Calculated properties

Compound & Space group & System & Functional & Remark & Result \\
\hline
2H-aluminium nitride & - & hydrogen–hydrogen complex (H_{i}–H_{i}), charge -1, spin 1/2, about C3v symmetry, nucleus: N with 4 Al at 1.84 to 1.92 Å, 2.14 Å from the atom with the most spin, mean of 3 alike & r2SCAN on HSE06 geometries & this charge is never the stable one; in a test radical the isotropic part was over 25% off the all-electron value & ¹⁴N isotropic hyperfine coupling constant 21.8 MHz; ¹⁴N anisotropic hyperfine constant b (A∥ = a + 2b) 4.95 MHz \\
beta-trisilicon tetranitride & P63/m & platinum at the silicon position, charge +1, spin 1/2, about Cs symmetry, nucleus: N with 2 Si at 1.72 to 1.74 Å and 1 Pt at 1.96 Å, 1.96 Å from the atom with the most spin, mean of 2 alike & HSE06 & - & ¹⁴N isotropic hyperfine coupling constant 3.73 MHz; ¹⁴N anisotropic hyperfine constant b (A∥ = a + 2b) 8.44 MHz; quadrupolar coupling constant CQ for nitrogen-14 3.81 MHz; η_EFG 0.83; spin-up minus spin-down electron count in the atom's Voronoi cell 0.137 electrons; s-projected spin magnetization within the atom's PAW sphere 0.003 electrons \\
sinoite (disilicon dinitride oxide) & - & fluorine–vacancy complex (F_{O}–V_{Si}), charge -2, spin 1/2, about C1 symmetry, nucleus: N with 3 Si at 1.72 to 1.76 Å, 2.63 Å from the atom with the most spin & PBEsol on HSE06 geometries & - & ¹⁴N isotropic hyperfine coupling constant 7.22 MHz; ¹⁴N anisotropic hyperfine constant b (A∥ = a + 2b) 3.05 MHz; quadrupolar coupling constant CQ for nitrogen-14 -1.95 MHz; spin-up minus spin-down electron count in the atom's Voronoi cell 0.057 electrons \\
wurtzite gallium mononitride & P63mc & nitrogen-on-gallium antisite, charge +1, spin 1/2, about C3v symmetry, nucleus: N with 3 N at 1.45 Å, part of the defect and with the most spin & DD-PBE0 on HSE06 geometries & - & ¹⁴N isotropic hyperfine coupling constant 104 MHz; ¹⁴N anisotropic hyperfine constant b (A∥ = a + 2b) 28.6 MHz; quadrupolar coupling constant CQ for nitrogen-14 -5.12 MHz; spin-up minus spin-down electron count in the atom's Voronoi cell 0.452 electrons \\
alpha-quartz silicon(IV) oxide & P3221 & nitrogen–tin complex (N_{O}–Sn_{Si}), charge 0, spin 1/2, about C1 symmetry, nucleus: N with 1 Si at 1.71 Å and 1 Sn at 1.99 Å, part of the defect and with the most spin & DD-PBE0 on HSE06 geometries & - & ¹⁴N isotropic hyperfine coupling constant 26.2 MHz; ¹⁴N anisotropic hyperfine constant b (A∥ = a + 2b) 40.9 MHz; quadrupolar coupling constant CQ for nitrogen-14 5.01 MHz; spin-up minus spin-down electron count in the atom's Voronoi cell 0.933 electrons \\
BN & F-43m & O on N's site, charge 0, spin 1/2, about Td symmetry, nucleus: N with 4 B at 1.56 Å, 2.92 Å from the atom with the most spin, mean of 24 alike & PBEsol on HSE06 geometries & this charge is never the stable one; may not be the lowest state of this charge; not fully relaxed; the cell is far too small for this state & ¹⁴N isotropic hyperfine coupling constant 1.64 MHz; ¹⁴N anisotropic hyperfine constant b (A∥ = a + 2b) -0.02 MHz; quadrupolar coupling constant CQ for nitrogen-14 0.04 MHz; spin-up minus spin-down electron count in the atom's Voronoi cell 0.002 electrons \\